{"formula": "Sr2CN2Cl2", "sg": "C2/m", "case": "N_i", "xc": "r²SCAN with HSE06 band edges", "transition level above valence band (+1/0) [eV]": 2.93, "transition level below conduction band (+1/0) [eV]": 2.53, "transition level above valence band (0/-1) [eV]": 3.15, "transition level below conduction band (0/-1) [eV]": 2.32, "transition level above valence band (-1/-2) [eV]": 3.97, "transition level below conduction band (-1/-2) [eV]": 1.49}